Computed values

Cs₃Cr₂Cl₇ in I4/mmm was studied in DFT (r2SCAN), where its mean atomic spin moment of chromium including its induced spin density equals 4 Bohr magnetons.

Within DFT (r2SCAN), CuMnGaSe3 in Cm is found to have an elastic modulus c11 of 105 GPa, an elastic modulus c12 of 36.6 GPa, an elastic modulus c13 of 48.5 GPa, an elastic modulus c22 of 96.4 GPa, an elastic modulus c23 of 48.2 GPa and an elastic modulus c33 of 94.6 GPa.

Within DFT (r2SCAN), Na₃Pu₂TaN₆ in C2/m is found to have a magnitude of ms(Pu) with SOC of 2.80 Bohr magnetons, a magnitude of ms(N) with SOC of 0.15 Bohr magnetons and a total spin magnetic moment with spin-orbit coupling of 5.75 μB per formula unit.

RhTiF₆ in P1̄ was studied in r2SCAN+U, where its largest sphere-integrated spin magnetic moment equals 0.69 Bohr magnetons.